DFT results

compound; space group; case; theory; result
Mo4AlPt3; Amm2; -; DFT (PBEsol); "lowest optical-branch frequency at the BZ center (negative for an imaginary mode) 91.27 cm-1; electron-phonon coupling constant λ 0.471; electron MFP at 300 K 3.650 nm"
rhombohedral magnesium lead sulfide Mg2Pb3S5; No. 166; +2% uniaxial deformation along [1-100]; MACE-MPA-0 (machine-learned potential); lowest optical-branch frequency at the BZ center (negative for an imaginary mode) 31.87 cm-1
monoclinic AsCaN; No. 11; -; hybrid DFT (HSE06); lowest optical-branch frequency at the BZ center (negative for an imaginary mode) 87.93 cm-1
orthorhombic yttrium indium aluminum nitride YIn2AlN4; No. 65; -; DFT (PBEsol); lowest optical-branch frequency at the BZ center (negative for an imaginary mode) 91.78 cm-1
cubic ScNi5 intermetallic; No. 216; -; HISS; lowest optical-branch frequency at the BZ center (negative for an imaginary mode) 125.0 cm-1
hexagonal AlHPRb; No. 186; -; hybrid DFT (HSE06); lowest optical-branch frequency at the BZ center (negative for an imaginary mode) 61.39 cm-1
H4PbNCl3; R3; at 4 GPa; DFT (r2SCAN); "lowest optical-branch frequency at the BZ center (negative for an imaginary mode) 62.31 cm-1; ε∞ (isotropic average) 3.547; polarization-averaged long-wavelength refractive index 1.883; birefringence Δn (ne − no) 0.093"
BaSrCa2Sb2O; I4mm; -; MACE-MPA-0 (machine-learned potential); lowest optical-branch frequency at the BZ center (negative for an imaginary mode) 59.74 cm-1